formula & symmetry & theory & real part of the relative permittivity at 633 nm & dielectric loss factor ε″ at 633 nm wavelength \\
\hline
tetragonal ScIr₂Ga & P4/mmm & r2SCAN & 7.1 & 22 \\
Ti4Pd4Zn & I4/mmm & r2SCAN & 7.3 & 22 \\
tetragonal TaVPt₆ & P4/mmm & r2SCAN & 17 & 34 \\
Sr2Pd3PtBi4 & P-4m2 & r2SCAN+rVV10 & -4.7 & 9.1 \\
TaPdGe & Pnma & r2SCAN & 6.3 & 21 \\
rhombohedral Mg₂IrCu₃ & R-3m & r2SCAN & -3.8 & 25 \\
monoclinic Sc₂Hf₆Zr & C2/m & r2SCAN & -1.5 & 19 \\
delta-MoN & P63mc & r2SCAN & -3.1 & 20 \\